Calculated properties

SG4 predicts that Br substituting for Se in chalcopyrite CuInSe2 in I-42d (1 in 16) (remark: doubtful: it includes the strain energy of another functional's geometry) has an energy of substitution of 0.9 eV.